Simulation summary

α-CN₂Sr, substitutional Se impurity at the N site (Se_N) (site 1 of 2), 1 in every 16 substituted
functional: HSE
a: 12.81 Å
b: 4.016 Å
c-axis lattice parameter: 5.441 Å
d_avg (doped site to nearest atom): 1.961 Å
per-atom volume change ΔV/V_0: 4.288 %

OsTe₂, (010)-oriented film, thickness of about 13 Å, with substitution of the outermost Te by S
functional: GGA-PBEsol
workfunction: 4.76 eV

BMg₃N₃ (P6₃/m), neutral B antisite on the N site (B_N), periodic cell with 28 atoms
functional: HSE
theoretical widest gap in the density of states around E_F: 1.364 eV
theoretical gap between the highest occupied and lowest unoccupied levels: 1.364 eV
net magnetic moment of the simulation cell (spin only): 2 Bohr magnetons
maximum site-projected spin moment: 0.541 Bohr magnetons

Sr2CaCu2 (P4/mbm), neutral Sr-on-Ca antisite, 30-atom cell
functional: rev-vdW-DF2
DOS within ~0.4 eV of E_F: 0.634 states/eV per atom

Ir₆Sc₅Sn (C2/m), neutral Ir antisite on the Sc site (Ir_Sc) (site 2 of 3), 24-atom supercell, referenced to the pure elements
functional: MACE-MPA-0 (machine-learned potential)
defect formation enthalpy ΔH_f: 3.25 eV

Mn₂S₆Ta (C2/m)
functional: r²SCAN
DOS within ~0.2 eV of E_F: 0.497 states/eV per atom
spin polarization around the Fermi energy: 12.03 %
maximum site-projected spin moment: 3.046 Bohr magnetons

(0 1 0)-oriented CsO₃V surface (Pbcm), film 18.2 angstroms in thickness
functional: r²SCAN
average nearest-neighbor distance: 1.973 Å
z_max − z_min of the slab's atomic positions: 17.15 Å
minimum interatomic distance: 1.635 Å

Cs2AuMnBr6 (I4/mmm), (100) surface, 11.6 Å film
functional: HISS
maximum site-projected spin moment: 4.182 Bohr magnetons

ZrTa2AlC2 (P63/mmc), neutral O interstitial, 48-atom cell, from the pure elements
functional: r2SCAN+rVV10
remark: doubtful: it includes the strain energy of another functional's geometry
defect formation enthalpy ΔH_f: -3.97 eV

GaAl4P4As (Cm), neutral Al-on-P antisite (site 2 of 4), 30-atom cell
functional: DFT-LDA
remark: doubtful: the moment doesn't fit the electron count, so bands are partly filled on this k-mesh
net magnetic moment of the simulation cell (spin only): 0.778 Bohr magnetons
maximum site-projected spin moment: 0.078 Bohr magnetons

TaSnSe2 (P-6m2)
functional: HSE
theoretical E_gap: 0.00 eV

Co₂GaNi (P4/mmm)
functional: SCAN
remark: doubtful: it includes the strain energy of another functional's geometry
Co₃Ga–Ni₃Ga mixing energy (Pm3̄m endmembers as reference): -18.47 meV/atom

CaGe₂Rh₂ (I4/mmm), neutral Ge self-interstitial (Geᵢ), 25-atom supercell, referenced to the pure elements
functional: r²SCAN
defect formation enthalpy ΔH_f: 3.83 eV

ordered Ga₀.₇₅Al₀.₂₅P₀.₇₅As₀.₂₅ (Pm), neutral vacant P site (Va_P) (next to 4 Ga), 32-atom supercell, referenced to the pure elements
functional: WC
remark: doubtful: it includes the strain energy of another functional's geometry
defect formation enthalpy ΔH_f: 3.05 eV

TiW₃ (Fm3̄m), neutral vacant Ti site (Va_Ti), periodic cell with 32 atoms
functional: GGA-PBEsol
DOS within ~0.4 eV of E_F: 0.755 states/eV per atom

CRu₆Ti₂ (Fm3̄m)
functional: r²SCAN
volume per atom: 13.3 Å³/atom

3R β-CuCNS (R3m), Te substituting for N, 1 in 13
functional: vdW-DF2
net magnetic moment of the simulation cell (spin only): 1 Bohr magnetons
maximum site-projected spin moment: 0.543 Bohr magnetons

GeS₂Sc₃ (P3̄m1)
functional: GGA-PBEsol
DOS within ~0.2 eV of E_F: 0.457 states/eV per atom

CdO₄TiTl₂ (I4̄)
functional: DFT-LDA
volume per atom: 17.5 Å³/atom

AuMg₇ (Fm3̄m)
functional: rev-vdW-DF2
remark: doubtful
DOS within ~0.4 eV of E_F: 0.449 states/eV per atom

CuGaY₄Zn₂ (R3̄m)
functional: GGA-PBEsol
heat of formation: -0.39 eV/atom

Ag₃Bi₂CuO₆ (Pc)
functional: GGA-PBEsol
density ρ: 8.529 g/cc
average nearest-neighbor distance: 2.076 Å
a: 5.969 Å
b: 6.026 Å
c-axis lattice parameter: 11.08 Å
β angle of the conventional unit cell: 118.3 degrees

BaMnO₄Sr (I4mm), substitutional Al impurity at the Mn site (Al_Mn), 1 in every 4 substituted
functional: PBEsol+DMFT
largest local d moment surviving at long times in the paramagnet: 2.901 Bohr magnetons
largest instantaneous d-shell moment m_inst: 3.127 Bohr magnetons

(112̄0)-oriented HgP₂ surface (Cm), film 8.3 angstroms in thickness
functional: r²SCAN
surface energy: 0.57 J/m2

BiCaO₃ (R3), substitutional Na impurity at the Ca site (Na_Ca) (site 2 of 2), with 12.5% sodium
functional: r2SCAN+D3(BJ)
net magnetic moment of the simulation cell (spin only): 0.999 Bohr magnetons
maximum site-projected spin moment: 0.068 Bohr magnetons

Pt4AgCu5 (P4/mmm)
functional: DFT-LDA
DOS within ~0.2 eV of E_F: 0.690 states/eV per atom

Mg2Ni3O8 (C2/m)
functional: r²SCAN
heat of formation: -1.59 eV/atom

ordered Hf₀.₂₅Ti₀.₇₅N (I4/mmm)
functional: GGA-PBEsol
DOS within ~0.4 eV of E_F: 0.421 states/eV per atom

(101̄0)-oriented Ag₅Al surface (P6̄2m), film 12.8 angstroms in thickness
functional: HSE
remark: doubtful
DOS within ~0.2 eV of E_F: 0.233 states/eV per atom

Ba₂IrO₃ (Immm)
functional: r²SCAN
a: 3.885 Å
b: 4.021 Å
c-axis lattice parameter: 13.41 Å
density ρ: 8.164 g/cc
average nearest-neighbor distance: 2.228 Å
minimum interatomic distance: 1.942 Å

CGa₂Mo₂ (P6₃/mmc), substitutional Re impurity at the Mo site (Re_Mo), 1 in every 16 substituted
functional: r²SCAN
remark: doubtful
substitutional energy: 0.62 eV

(0 1 0)-oriented CGe₂Si₂ surface (Cm), film 5.4 angstroms in thickness
functional: r²SCAN
DOS within ~0.2 eV of E_F: 0.399 states/eV per atom